First-principles data

r²SCAN+rVV10 predicts that graphene with an adsorbed Pd_5 cluster (most stable three-dimensional or standing geometry) has a minimum Pd-Pd interatomic distance in the cluster of 2.50 Å, a shortest distance to a surface C atom of 2.15 Å, a q_B(cluster) of 0.32 e, a net Hirshfeld spin moment of the cluster of 1.8 μB and a cluster–support adhesion energy, E_adh (gas-phase cluster fixed in the adsorbed geometry as reference, positive for binding) of 2.21 eV.
r²SCAN+rVV10 predicts that a 3-atom Pd cluster on hydroxylated α-Al2O3(0001), with 15.3 bridging OH per nm² (most stable isomer lying flat on the surface) (remark: the flat form isn't level) has a minimum Pd-Pd interatomic distance in the cluster of 2.50 Å, a shortest distance to a surface O atom of 2.12 Å, a q_B(cluster) of -0.03 e, a net Hirshfeld spin moment of the cluster of 1.9 μB and a cluster–support adhesion energy, E_adh (gas-phase cluster fixed in the adsorbed geometry as reference, positive for binding) of 1.78 eV.
r²SCAN+rVV10 gives a 2-atom Pd cluster on bare TiN(100) (lowest flat-lying form) a minimum Pd-Pd interatomic distance in the cluster of 2.65 Å, a shortest distance to a surface N atom of 2.04 Å, a q_B(cluster) of -0.65 e, a net Hirshfeld spin moment of the cluster of 0.0 μB and a cluster–support adhesion energy, E_adh (gas-phase cluster fixed in the adsorbed geometry as reference, positive for binding) of 4.90 eV.
r²SCAN+rVV10 gives Pd_3 cluster on the clean GaN(10-10) surface (most stable three-dimensional or standing geometry) a minimum Pd-Pd interatomic distance in the cluster of 2.54 Å, a shortest distance to a surface N atom of 2.12 Å, a q_B(cluster) of -0.04 e, a net Hirshfeld spin moment of the cluster of 1.7 μB and a cluster–support adhesion energy, E_adh (gas-phase cluster fixed in the adsorbed geometry as reference, positive for binding) of 4.44 eV.
r²SCAN+rVV10 gives a 4-atom Pd cluster on single-layer hexagonal BN (most stable three-dimensional or standing geometry) a minimum Pd-Pd interatomic distance in the cluster of 2.53 Å, a shortest distance to a surface N atom of 2.38 Å, a q_B(cluster) of 0.06 e, a net Hirshfeld spin moment of the cluster of 1.8 μB and a cluster–support adhesion energy, E_adh (gas-phase cluster fixed in the adsorbed geometry as reference, positive for binding) of 1.83 eV.
r²SCAN+rVV10 gives Pd5 cluster on Ta(110) (most stable three-dimensional or standing geometry) a minimum Pd-Pd interatomic distance in the cluster of 2.62 Å, a shortest distance to a surface Ta atom of 2.52 Å, a q_B(cluster) of -2.78 e, a net Hirshfeld spin moment of the cluster of 0.0 μB and a cluster–support adhesion energy, E_adh (gas-phase cluster fixed in the adsorbed geometry as reference, positive for binding) of 15.89 eV.
r²SCAN+rVV10 predicts that the m-HfO2(-111)-supported Pd_3 cluster (bare support) (most stable isomer lying flat on the surface) has a minimum Pd-Pd interatomic distance in the cluster of 2.64 Å, a shortest distance to a surface O atom of 2.17 Å, a q_B(cluster) of -0.05 e, a net Hirshfeld spin moment of the cluster of 1.6 μB and a cluster–support adhesion energy, E_adh (gas-phase cluster fixed in the adsorbed geometry as reference, positive for binding) of 4.54 eV.
r²SCAN+rVV10 gives Pd_6 cluster on the clean AlN(10-10) surface (most stable isomer lying flat on the surface) a minimum Pd-Pd interatomic distance in the cluster of 2.55 Å, a shortest distance to a surface N atom of 2.01 Å, a q_B(cluster) of -1.43 e, a net Hirshfeld spin moment of the cluster of 0.0 μB and a cluster–support adhesion energy, E_adh (gas-phase cluster fixed in the adsorbed geometry as reference, positive for binding) of 11.60 eV.
r²SCAN+rVV10 gives Pd_2/CH3–Si(111) (one CH3 on each top-layer Si atom) (most stable three-dimensional or standing geometry) (remark: an atom lies within the surface; a lower structure may have been missed; the heaped form may be barely stable, or a saddle) a minimum Pd-Pd interatomic distance in the cluster of 2.69 Å, a shortest distance to a surface H atom of 2.02 Å, a q_B(cluster) of -0.26 e, a net Hirshfeld spin moment of the cluster of 0.0 μB and a cluster–support adhesion energy, E_adh (gas-phase cluster fixed in the adsorbed geometry as reference, positive for binding) of 2.44 eV.
r²SCAN+rVV10 predicts that Pd_6 on single-layer WSe2 (most stable three-dimensional or standing geometry) has a minimum Pd-Pd interatomic distance in the cluster of 2.51 Å, a shortest distance to a surface Se atom of 2.38 Å, a q_B(cluster) of -0.04 e, a net Hirshfeld spin moment of the cluster of 1.7 μB and a cluster–support adhesion energy, E_adh (gas-phase cluster fixed in the adsorbed geometry as reference, positive for binding) of 3.95 eV.
PBEsol gives a cluster of 6 Pd atoms on adsorbate-free tetragonal W2N(001) isostructural with β-Mo2N (most stable isomer lying flat on the surface) (remark: the surface is metastable, as it has a lower form; the flat form isn't level) a minimum Pd-Pd interatomic distance in the cluster of 2.58 Å, a shortest distance to a surface N atom of 2.17 Å, a q_B(cluster) of -2.23 e, a net Hirshfeld spin moment of the cluster of 0.0 μB and a cluster–support adhesion energy, E_adh (gas-phase cluster fixed in the adsorbed geometry as reference, positive for binding) of 19.43 eV.
r²SCAN+rVV10 gives a 3-atom Pd cluster on Ru(0001), with a quarter layer of O in hcp hollows (2×2) (lowest flat-lying form) (remark: the slab's magnetism may be an artefact) a minimum Pd-Pd interatomic distance in the cluster of 2.76 Å, a shortest distance to a surface Ru atom of 2.61 Å, a q_B(cluster) of -0.14 e, a net Hirshfeld spin moment of the cluster of 0.0 μB and a cluster–support adhesion energy, E_adh (gas-phase cluster fixed in the adsorbed geometry as reference, positive for binding) of 7.95 eV.
r²SCAN+rVV10 gives Pd5 cluster on Cu(100) (most stable isomer lying flat on the surface) a minimum Pd-Pd interatomic distance in the cluster of 2.65 Å, a shortest distance to a surface Cu atom of 2.46 Å, a q_B(cluster) of -1.08 e, a net Hirshfeld spin moment of the cluster of 0.0 μB and a cluster–support adhesion energy, E_adh (gas-phase cluster fixed in the adsorbed geometry as reference, positive for binding) of 13.95 eV.
RPBE gives Pd4 cluster on Co(0001) (most stable isomer lying flat on the surface) a minimum Pd-Pd interatomic distance in the cluster of 2.77 Å, a shortest distance to a surface Co atom of 2.52 Å, a q_B(cluster) of -0.78 e, a net Hirshfeld spin moment of the cluster of 1.2 μB and a cluster–support adhesion energy, E_adh (gas-phase cluster fixed in the adsorbed geometry as reference, positive for binding) of 7.78 eV.